Simulation summary

Task: estimate the r2SCAN result for the (101) surface of LuTa3O9 in P21/m.
Answer: ionization energy 6.31 eV

Q: What does LDA give for the (0001) surface of β-InSe in P63/mmc?
A: The ionization energy is 5.79 eV.

Task: estimate the r2SCAN result for the (130) facet of Sr$_2$CdAs$_2$ in Cmc2$_1$.
Answer: ionization energy 3.46 eV

Task: estimate the r2SCAN result for the (11-20) surface of BaSr7Al12O24Se2 in R3m.
Answer: ionization energy 3.28 eV

Task: estimate the r2SCAN+U result for the (100) facet of MnCr$_2$O$_4$ in Fd$\bar{3}$m.
Answer: ionization energy 4.88 eV

Task: estimate the r2SCAN result for the (100) facet of TiAs$_2$O$_7$ in C2/c.
Answer: ionization energy 9.22 eV

Q: What does r2SCAN+rVV10 give for the (001) facet of Rb$_2$Pb$_2$Te$_3$ in Pnma?
A: The ionization energy is 3.87 eV.

Q: What does r2SCAN give for the (001) facet of KGe$_3$As$_3$ in Pnma?
A: The ionization energy is 3.33 eV.

Task: estimate the r2SCAN result for the (110) facet of Cs$_2$CeO$_3$ in Cmc2$_1$.
Answer: ionization energy 3.11 eV

Q: What does r2SCAN give for the (0001) facet of TlScTe$_2$ in R$\bar{3}$m?
A: The ionization energy is 3.58 eV.

Task: estimate the r2SCAN+rVV10 result for the (001) surface of CuIn2Ga2Sb2PTe2 in I-4m2.
Answer: ionization energy 5.11 eV

Q: What does r2SCAN give for the (010) facet of β-Ga$_2$Se$_3$?
A: The ionization energy is 5.66 eV.

Q: What does r2SCAN give for the (001) surface of stannite Cu2CdSnSe4 in I-42m?
A: The ionization energy is 5.02 eV.

Q: What does r2SCAN+U give for the (0001) facet of NiSnO$_3$ in R$\bar{3}$?
A: The ionization energy is 5.98 eV.

Q: What does r2SCAN give for the (100) surface of Ba4Ag4Si2Te9 in Pbam?
A: The ionization energy is 4.14 eV.

Task: estimate the r2SCAN+rVV10 result for the (101) facet of orthorhombic InS in Pnnm.
Answer: ionization energy 5.46 eV

Task: estimate the r2SCAN result for the (001) facet of SrB$_2$O$_4$ in Pbcn.
Answer: ionization energy 6.18 eV

Q: What does r2SCAN give for the (100) facet of TaVO$_4$ in I4$_1$md?
A: The ionization energy is 5.21 eV.

Q: What does r2SCAN give for the (101) surface of BaS3 in P-421m?
A: The ionization energy is 4.58 eV.

Task: estimate the r2SCAN+rVV10 result for the (010) surface of Cu2CdSiSe3S in Pmn21.
Answer: ionization energy 5.17 eV

Task: estimate the r2SCAN result for the ($\bar{2}$11) facet of La$_7$Ag$_8$ScO$_{16}$ in P$\bar{1}$.
Answer: ionization energy 4.86 eV

Q: What does r2SCAN give for the (010) facet of orthorhombic LiGaS$_2$?
A: The ionization energy is 6.62 eV.

Q: What does r2SCAN give for the (111) facet of CaTi$_2$O$_5$ in Pbam?
A: The ionization energy is 6.24 eV.

Q: What does r2SCAN give for the (001) facet of LiYI$_4$ in P2/m?
A: The ionization energy is 6.68 eV.

Task: estimate the r2SCAN+rVV10 result for the (010) surface of osarsite (OsAsS) in P21/c.
Answer: ionization energy 5.14 eV

Task: estimate the r2SCAN result for the (10$\bar{1}$4) facet of NaNdO$_2$ in R$\bar{3}$m (remark: 4f levels left out).
Answer: ionization energy 4.33 eV

Q: What does r2SCAN give for the (010) surface of AgZnInTe3 in Cm?
A: The ionization energy is 5.31 eV.

Task: estimate the r2SCAN result for the (001) surface of CaSc2O4 in Pnma.
Answer: ionization energy 5.98 eV

Task: estimate the r2SCAN+rVV10 result for the (100) facet of GeS$_2$ in P2$_1$/c.
Answer: ionization energy 6.75 eV

Q: What does r2SCAN give for the (001) surface of BaBe2N2 in I4/mcm?
A: The ionization energy is 1.23 eV.

Task: estimate the r2SCAN+rVV10 result for the (001) surface of AgGa2AsSe2 in I-4m2.
Answer: ionization energy 4.99 eV

Task: estimate the r2SCAN result for the (311) surface of CuAl2O4 in Fd-3m.
Answer: ionization energy 5.38 eV